Compound  Case  Theory  Remark  Initial-state Bader charge of C (no core hole) [e]  net Bader charge of the core-ionized carbon atom, core-hole charge included [e]  Gain in QTAIM electron population of the adsorbate due to the core hole (exaggerates the charge transfer)
clean Ru(0001)  C atom (in CH3AlCl; bonded to 3 H and Al) of reacted AlMeCl2 (split into CH3AlCl (on Ru) and Cl (on Ru)), coverage 0.99 per nm²  r2SCAN on r2SCAN+rVV10 geometries  other products may be lower  -0.73  -1.36  0.62
amorphous SiO2 surface with OH at an areal density of 4.1 nm⁻²  C atom (in a molecule with no bond to the surface; bonded to H, O and 2 C) of intact adsorbed iPrOH, coverage 0.69 per nm²  r2SCAN on r2SCAN+rVV10 geometries  one small patch, and a learned potential made the glass; the surface is metastable, as it has a lower form  0.51  -0.58  0.07